DFT-HSE06 gives Ti₃Mo₂Ni in No. 123 an average DOS within approximately ±0.4 eV of the Fermi level of 0.856 states/eV per atom.